Computed values

[r2SCAN] Gd₃GaO (P4̄m2): elastic constant C33 = 158.4 GPa, elastic constant C44 = 39.71 GPa, highest zone-centre vibration of the computed cell = 410.2 cm⁻¹, largest spin moment on one atom = 7.091 μB, Poisson's ratio (Hill average) = 0.269, longitudinal speed of sound in a polycrystal = 4.135 km/s
[PBEsol] SrRhGeSi₂ (I4mm): elastic constant C33 = 171.2 GPa, elastic constant C44 = 50.18 GPa, Drude plasma energy (mean over directions) = 4.129 eV, Drude plasma energy (in the basal plane) = 3.971 eV, Drude plasma energy (along c) = 4.428 eV, resistivity times mean free path, ρλ (mean over directions) = 17.34 10⁻¹⁶ Ω m²
[PBEsol] MgRu₂Al₃ (P4/mmm): elastic constant C33 = 130.8 GPa, elastic constant C44 = 105.6 GPa, Drude plasma energy (mean over directions) = 4.337 eV, Drude plasma energy (in the basal plane) = 4.693 eV, Drude plasma energy (along c) = 3.518 eV, resistivity times mean free path, ρλ (mean over directions) = 18.26 10⁻¹⁶ Ω m²
[PBEsol] Sc2MgZn (P4/mmm): elastic constant C33 = 65.80 GPa, elastic constant C44 = 64.38 GPa, Drude plasma energy (mean over directions) = 2.917 eV, Drude plasma energy (in the basal plane) = 2.600 eV, Drude plasma energy (along c) = 3.464 eV, resistivity times mean free path, ρλ (mean over directions) = 15.38 10⁻¹⁶ Ω m²
[SG4] BaRhIrAl2 (I-4m2): elastic constant C33 = 94.27 GPa, elastic constant C44 = 37.18 GPa, Poisson's ratio (Hill average) = 0.267, longitudinal speed of sound in a polycrystal = 4.096 km/s, transverse speed of sound in a polycrystal = 2.310 km/s, elastic Debye temperature = 281.5 K
[PBEsol] CaAg₂Sn (P4/mmm): elastic constant C33 = 91.50 GPa, elastic constant C44 = 29.01 GPa, Drude plasma energy (mean over directions) = 7.015 eV, Drude plasma energy (in the basal plane) = 5.922 eV, Drude plasma energy (along c) = 8.803 eV, resistivity times mean free path, ρλ (mean over directions) = 10.21 10⁻¹⁶ Ω m²
[HSE06] La₂LiCuSi₂ (P6̄m2): elastic constant C33 = 104.5 GPa, elastic constant C44 = 51.11 GPa, Poisson's ratio (Hill average) = 0.214, longitudinal speed of sound in a polycrystal = 5.213 km/s, transverse speed of sound in a polycrystal = 3.144 km/s, elastic Debye temperature = 368.1 K
[PBEsol] Hf₂Zr₃NbN₆ (P6̄m2): elastic constant C33 = 556.0 GPa, elastic constant C44 = 135.6 GPa, Poisson's ratio (Hill average) = 0.252, longitudinal speed of sound in a polycrystal = 7.161 km/s, transverse speed of sound in a polycrystal = 4.125 km/s, elastic Debye temperature = 605.6 K
[PBEsol] BaLaPd2Sb2 (P-3m1): elastic constant C33 = 83.04 GPa, elastic constant C44 = 28.80 GPa, Drude plasma energy (mean over directions) = 3.159 eV, Drude plasma energy (in the basal plane) = 3.848 eV, Drude plasma energy (along c) = 0.562 eV, resistivity times mean free path, ρλ (mean over directions) = 30.25 10⁻¹⁶ Ω m²
[PBEsol] YFe₂Si₂ (I4/mmm): elastic constant C33 = 228.3 GPa, elastic constant C44 = 94.53 GPa, Poisson's ratio (Hill average) = 0.263, longitudinal speed of sound in a polycrystal = 6.775 km/s, transverse speed of sound in a polycrystal = 3.842 km/s, elastic Debye temperature = 521.7 K
[PBEsol] Lu₂ZrInO (P4/mmm): elastic constant C33 = 140.7 GPa, elastic constant C44 = 35.95 GPa, Drude plasma energy (mean over directions) = 3.865 eV, Drude plasma energy (in the basal plane) = 3.970 eV, Drude plasma energy (along c) = 3.646 eV, resistivity times mean free path, ρλ (mean over directions) = 15.13 10⁻¹⁶ Ω m²
[SOGGA] CsMgBiBr₆ (P312): elastic constant C33 = 13.15 GPa, elastic constant C44 = 5.17 GPa, Poisson's ratio (Hill average) = 0.339, longitudinal speed of sound in a polycrystal = 2.182 km/s, transverse speed of sound in a polycrystal = 1.076 km/s, elastic Debye temperature = 105.9 K
[PBEsol] NbW₃RuC₅ (P3m1): elastic constant C33 = 847.8 GPa, elastic constant C44 = 222.1 GPa, Poisson's ratio (Hill average) = 0.247, longitudinal speed of sound in a polycrystal = 7.203 km/s, transverse speed of sound in a polycrystal = 4.176 km/s, elastic Debye temperature = 633.3 K
[PBEsol] TiWC (P31m): elastic constant C33 = 460.0 GPa, elastic constant C44 = 143.9 GPa, Poisson's ratio (Hill average) = 0.282, longitudinal speed of sound in a polycrystal = 6.481 km/s, transverse speed of sound in a polycrystal = 3.569 km/s, elastic Debye temperature = 513.1 K
[PBEsol] BaTiTa₂O₈ (P3̄m1): elastic constant C33 = 95.89 GPa, elastic constant C44 = 22.60 GPa, Poisson's ratio (Hill average) = 0.326, longitudinal speed of sound in a polycrystal = 4.397 km/s, transverse speed of sound in a polycrystal = 2.232 km/s, elastic Debye temperature = 291.3 K
[LDA] BiGeSbSe₄ (R3m): elastic constant C33 = 61.65 GPa, elastic constant C44 = 40.59 GPa, Poisson's ratio (Hill average) = 0.233
[PBEsol] ScInS₂ (R3̄m): elastic constant C33 = 111.7 GPa, elastic constant C44 = 28.71 GPa, Poisson's ratio (Hill average) = 0.257, longitudinal speed of sound in a polycrystal = 4.742 km/s, transverse speed of sound in a polycrystal = 2.712 km/s, elastic Debye temperature = 322.3 K
[HSE06] ZrIrNiSi₂ (I4̄m2): elastic constant C33 = 376.0 GPa, elastic constant C44 = 93.49 GPa, Poisson's ratio (Hill average) = 0.287, longitudinal speed of sound in a polycrystal = 6.175 km/s, transverse speed of sound in a polycrystal = 3.376 km/s, elastic Debye temperature = 461.1 K
[PBEsol] Sr₂AgP (R3̄m): elastic constant C33 = 33.05 GPa, elastic constant C44 = 19.96 GPa, Poisson's ratio (Hill average) = 0.265, longitudinal speed of sound in a polycrystal = 3.505 km/s, transverse speed of sound in a polycrystal = 1.983 km/s, elastic Debye temperature = 207.7 K
[PBEsol] Ta₂W₂Nb (I4mm): elastic constant C33 = 355.6 GPa, elastic constant C44 = 54.51 GPa, Drude plasma energy (mean over directions) = 7.342 eV, Drude plasma energy (in the basal plane) = 7.766 eV, Drude plasma energy (along c) = 6.410 eV, resistivity times mean free path, ρλ (mean over directions) = 6.386 10⁻¹⁶ Ω m²
[BEEF-vdW] AgAl2AsSe2 (I-4m2): elastic constant C33 = 76.44 GPa, elastic constant C44 = 20.46 GPa, Poisson's ratio (Hill average) = 0.328, longitudinal speed of sound in a polycrystal = 4.311 km/s, transverse speed of sound in a polycrystal = 2.183 km/s, elastic Debye temperature = 248.5 K
[PBEsol] NbRuSi2 (P4/nmm): elastic constant C33 = 291.4 GPa, elastic constant C44 = 103.8 GPa, Poisson's ratio (Hill average) = 0.277, longitudinal speed of sound in a polycrystal = 6.458 km/s, transverse speed of sound in a polycrystal = 3.584 km/s, elastic Debye temperature = 485.8 K
[PBEsol] Ta₄Cr₃ (P6/mmm): elastic constant C33 = 393.1 GPa, elastic constant C44 = 75.25 GPa, Poisson's ratio (Hill average) = 0.340, longitudinal speed of sound in a polycrystal = 5.001 km/s, transverse speed of sound in a polycrystal = 2.462 km/s, elastic Debye temperature = 333.2 K
[r2SCAN] Ti₂Pt₃ (I4/mmm): elastic constant C33 = 352.6 GPa, elastic constant C44 = 94.15 GPa, Poisson's ratio (Hill average) = 0.343, longitudinal speed of sound in a polycrystal = 4.622 km/s, transverse speed of sound in a polycrystal = 2.259 km/s, elastic Debye temperature = 304.5 K